formula  symmetry  system  method  calculated smallest direct gap [eV]
zinc-blende SiGe  F-43m  -1.6% biaxial strain in the (001) plane  GW (G0W0 from PBE)  2.610